Simulation summary

tetragonal GdYH<sub>2</sub>O<sub>2</sub> (I-42d) (temperature: 300) was studied in DFT-r2SCAN, where its fractional four-phonon contribution to the inverse lifetime of heat-carrying phonons at room temperature from Boltzmann transport theory at the r2SCAN level equals 3.7 % and its thermal-conductivity-weighted median phonon mean free path at room temperature from r2SCAN BTE calculations equals 184.4 nm. Within DFT-r2SCAN, trigonal MgCdInAsSe<sub>2</sub> (P3m1) is found to have a ΔE vs. competing phases of 19 meV atom⁻¹. Within r²SCAN+rVV10, orthorhombic Rb<sub>3</sub>As<sub>9</sub>P<sub>2</sub> (Pbcn) is found to have a theoretical minimum direct energy gap of 1.61 eV. The (0001) face of rhombohedral K<sub>3</sub>Zn<sub>7</sub>TlSn<sub>6</sub>Sb<sub>10</sub> (R3c) was studied in DFT-r2SCAN (remark: may be polar), where its surface energy γ equals 0.40 J/m². Within DFT-r2SCAN, Na2Mg2Zn15 (R-3m) is found to have a mass per unit volume of 5.77 g/cm^3, a ΔE vs. competing phases of 60 meV atom⁻¹, a cohesive energy of 1.51 eV atom⁻¹ and a N(E<sub>F</sub>) of 0.26 per eV per atom. cubic VRu<sub>3</sub> (Pm-3m) was studied in DFT-PBEsol, where its bulk modulus K equals 307 GPa. Within r²SCAN+rVV10, tetragonal Cu<sub>4</sub>TeS<sub>3</sub> (I-42m) is found to have a bulk modulus K of 88 GPa. perovskite CaNbO<sub>3</sub> was studied in DFT-r2SCAN, where its mass per unit volume equals 4.92 g/cm^3, its ΔE vs. competing phases equals 62 meV atom⁻¹, its cohesive energy equals 6.47 eV atom⁻¹ and its N(E<sub>F</sub>) equals 0.33 per eV per atom.